compound & case & theory & remark & workfunction [eV] \\
\hline
MoSe2 & P substituting for Se in a sheet, 12.5% P & LDA & doubtful & 5.60 \\